| Formula | Symmetry | Case | Theory | Average distance between the defect C atom and 4 neighboring O atoms [angstrom] | Length of the O-C bond (the defect's 4th shortest) [angstrom] |
|---|---|---|---|---|---|
| alpha-quartz SiO2 | P3221 | C on Si's site next to interstitial O, charge 0, C1 symmetry | HSE06 at r2SCAN's lattice | 1.380 | 1.399 |